Calculated properties

- Si(111), with one H on each top Si atom, then modified (H replaced by F: 7.8 per nm²), recoil ejection of F from the surface, kick along the outward normal to the F atom, which has 1 F-Si bond to the surface and is outermost, 1.15 nm² cell at 0 K: DFT-r2SCAN (remark: Bader's method divides the host's own bonds unreliably) pre-recoil average Bader net charge of the silicon atoms bonded to it 0.76 e